First-principles data

1. LaRh6Ge3Sb in P-6m2, 121Sb Mössbauer spectrum: r²SCAN antimony isomer shift referenced to InSb 2.88 mm/s, Sb quadrupole coupling constant -0.88 mm/s, electric field gradient Vzz at Sb 2.01 ×10²¹ V/m², ηQ(Sb) 0.00
2. SrPd4CuSb2 in R-3m, 121Sb Mössbauer spectrum: r²SCAN antimony isomer shift referenced to InSb 1.56 mm/s
3. ordered HfSb0.5As0.5 in P63/mmc, No. 194, 121Sb Mössbauer spectroscopy: r²SCAN antimony isomer shift referenced to InSb 1.75 mm/s, Sb quadrupole coupling constant 1.15 mm/s, electric field gradient Vzz at Sb -2.62 ×10²¹ V/m², ηQ(Sb) 0.00
4. MnIn2SbSe6 in C2/c, No. 15, 121Sb Mössbauer spectroscopy: r²SCAN+rVV10 antimony isomer shift referenced to InSb -7.11 mm/s, Sb quadrupole coupling constant -0.55 mm/s, electric field gradient Vzz at Sb 1.26 ×10²¹ V/m², ηQ(Sb) 0.32
5. CoSb2 in Pnnm, 121Sb Mössbauer spectrum: r²SCAN antimony isomer shift referenced to InSb -0.36 mm/s, Sb quadrupole coupling constant 8.77 mm/s, electric field gradient Vzz at Sb -20.0 ×10²¹ V/m², ηQ(Sb) 0.33
6. SrSbO2I in Cmcm, No. 63, 121Sb Mössbauer spectroscopy: r²SCAN antimony isomer shift referenced to InSb -4.05 mm/s, Sb quadrupole coupling constant 11.25 mm/s, electric field gradient Vzz at Sb -25.7 ×10²¹ V/m², ηQ(Sb) 0.25
7. Cu2SbSe4 in P-42m, No. 111, 121Sb Mössbauer spectroscopy: r²SCAN antimony isomer shift referenced to InSb -0.57 mm/s, Sb quadrupole coupling constant 0.62 mm/s, electric field gradient Vzz at Sb -1.41 ×10²¹ V/m², ηQ(Sb) 0.00
8. bytízite (Cu3SbSe3), 121Sb Mössbauer spectroscopy: r²SCAN antimony isomer shift referenced to InSb -4.61 mm/s, Sb quadrupole coupling constant 8.84 mm/s, electric field gradient Vzz at Sb -20.2 ×10²¹ V/m², ηQ(Sb) 0.23
9. Rh2ZrSb in P63/mmc, No. 194, 121Sb Mössbauer spectroscopy: r²SCAN antimony isomer shift referenced to InSb 2.77 mm/s, Sb quadrupole coupling constant -6.85 mm/s, electric field gradient Vzz at Sb 15.6 ×10²¹ V/m², ηQ(Sb) 0.00
10. GaSbO4 in I41md, No. 109, 121Sb Mössbauer spectroscopy: r²SCAN antimony isomer shift referenced to InSb 8.35 mm/s, Sb quadrupole coupling constant -2.95 mm/s, electric field gradient Vzz at Sb 6.73 ×10²¹ V/m², ηQ(Sb) 0.81
11. MgAg4Sb2 in R-3m, No. 166, 121Sb Mössbauer spectroscopy: r²SCAN antimony isomer shift referenced to InSb -0.60 mm/s, Sb quadrupole coupling constant -2.73 mm/s, electric field gradient Vzz at Sb 6.22 ×10²¹ V/m², ηQ(Sb) 0.00
12. FeSbO2Br in P21, No. 4, 121Sb Mössbauer spectroscopy: r²SCAN+rVV10 antimony isomer shift referenced to InSb -5.10 mm/s, Sb quadrupole coupling constant 12.70 mm/s, electric field gradient Vzz at Sb -29.0 ×10²¹ V/m², ηQ(Sb) 0.15
13. Sc4SbSe2 in Cmcm, No. 63, 121Sb Mössbauer spectroscopy: r²SCAN antimony isomer shift referenced to InSb 1.68 mm/s, Sb quadrupole coupling constant -5.03 mm/s, electric field gradient Vzz at Sb 11.5 ×10²¹ V/m², ηQ(Sb) 0.79
14. Au5InSb in P4/mmm, No. 123, 121Sb Mössbauer spectroscopy: r²SCAN antimony isomer shift referenced to InSb -2.14 mm/s, Sb quadrupole coupling constant -3.80 mm/s, electric field gradient Vzz at Sb 8.66 ×10²¹ V/m², ηQ(Sb) 0.00
15. La4SnSbTe2 in P2/m, No. 10, 121Sb Mössbauer spectroscopy: r²SCAN+rVV10 antimony isomer shift referenced to InSb 1.18 mm/s, Sb quadrupole coupling constant -0.95 mm/s, electric field gradient Vzz at Sb 2.18 ×10²¹ V/m², ηQ(Sb) 0.55
16. MnPtSbO6 in C2/c, No. 15, 121Sb Mössbauer spectroscopy: r²SCAN antimony isomer shift referenced to InSb 6.72 mm/s, Sb quadrupole coupling constant -3.36 mm/s, electric field gradient Vzz at Sb 7.65 ×10²¹ V/m², ηQ(Sb) 0.46